{"compound": "Ga₂Mn₂Si", "space_group": "P3̄m1", "method": "SevenNet-0 (machine-learned potential)", "remark": "without LO-TO splitting", "ω_max(Γ) [cm⁻¹]": 310}